PBEsol run on indium gallium antimonide (In₂GaSb₃) (P3m1) finished: lattice parameter a = 4.504 Å, unit-cell parameter c = 11.05 Å, volumetric mass density = 5.685 g/cc, mean nearest-neighbour distance = 2.729 Å, smallest interatomic separation = 2.649 Å
PBE run on cubic SnCaO₃, substitutional potassium on the calcium site, 1-in-8 replacement finished: lattice parameter a = 4.072 Å, average bond length at the dopant site (12 nearest neighbors) = 3.010 Å, per-atom volume change ΔV/V_0 = 0.648 %
PBE run on PtAu intermetallic (P4/mmm) finished: lattice parameter a = 2.847 Å, unit-cell parameter c = 4.157 Å, volumetric mass density = 19.32 g/cc, mean nearest-neighbour distance = 2.847 Å, smallest interatomic separation = 2.847 Å
PBEsol run on SiC (I4/mmm), with +2% equibiaxial strain applied parallel to (001) finished: lattice parameter a = 2.912 Å, unit-cell parameter c = 3.989 Å
PBE run on InAg3O2 (R-3m) finished: lattice parameter a = 6.493 Å, unit-cell parameter c = 9.892 Å
PBEsol run on TbAl₄ intermetallic (Imma) finished: lattice parameter a = 4.394 Å, b lattice parameter = 6.159 Å, unit-cell parameter c = 13.62 Å
PBE+D3(BJ) run on SnTaS₂Se₂ (P3m1), substitutional chlorine on the selenium site (next to 3 Ta), x_Cl = 12.5% finished: lattice parameter a = 3.592 Å, unit-cell parameter c = 11.89 Å, average bond length at the dopant site (3 nearest neighbors) = 2.724 Å, per-atom volume change ΔV/V_0 = 1.196 %
r2SCAN run on indium gallium phosphide (InGa₂P₃) (I4̄m2) finished: lattice parameter a = 3.950 Å, unit-cell parameter c = 16.91 Å
PBEsol run on CdSiP2, (11-20) film, about 8 Å thick (on the ordered crystal's own axes) finished: lattice parameter a = 6.764 Å, b lattice parameter = 6.895 Å, mean nearest-neighbour distance = 2.272 Å, distance between the outermost atomic planes = 7.150 Å
PBEsol run on Cd₆S₅Se (P3m1) finished: lattice parameter a = 4.156 Å, unit-cell parameter c = 20.35 Å
PBEsol run on Ti₂HfSiO₈ (Pm), substitutional fluorine on the oxygen site (site 8 of 8), x_F = 12.5% finished: lattice parameter a = 4.715 Å, b lattice parameter = 3.013 Å, unit-cell parameter c = 9.334 Å, average bond length at the dopant site (3 nearest neighbors) = 2.498 Å, per-atom volume change ΔV/V_0 = 6.990 %
PBE run on GaAlPSb (R3m) finished: lattice parameter a = 4.157 Å, unit-cell parameter c = 20.42 Å
PBEsol run on Sn₃Ge₃N₈ (R3̄m) finished: lattice parameter a = 6.121 Å, unit-cell parameter c = 14.96 Å
r2SCAN run on TiNbC2 (R-3m), Mo substituting for Ti, 1 in 7 finished: lattice parameter a = 3.121 Å, unit-cell parameter c = 15.25 Å, average bond length at the dopant site (6 nearest neighbors) = 2.202 Å, per-atom volume change ΔV/V_0 = 0.015 %
r2SCAN run on titanium iridium oxide (TiIrO₄) (Cmmm), substitutional indium on the iridium site, 1-in-4 replacement finished: lattice parameter a = 6.496 Å, b lattice parameter = 6.515 Å, unit-cell parameter c = 3.073 Å, average bond length at the dopant site (6 nearest neighbors) = 2.116 Å, per-atom volume change ΔV/V_0 = 2.262 %
PBEsol run on cadmium manganese chloride (CdMnCl₄), atomically thin sheet finished: lattice parameter a = 3.719 Å, b lattice parameter = 6.477 Å, mean nearest-neighbour distance = 2.536 Å, distance between the outermost atomic planes = 2.845 Å, mean separation ⟨d⟩ between chlorine and its 3 closest neighbors = 2.572 Å